Computed values

compound, symmetry, functional, electronic DOS in a window of about ±0.2 eV centered on the Fermi energy [states/eV per atom]
PtAg2CuIn2, P3m1, HSE12s, 0.218